Computed values

With RPBE, we obtain for interstitial F at the Σ11 (113)[1-10] symmetric tilt grain boundary in fluorite CoSi2 (areal solute density 1.07 atoms/nm²) (remark: not checked against measurements) a most-stable-site segregation energy, bulk CoSi2 same-site reference, negative when bound of -2.62 eV.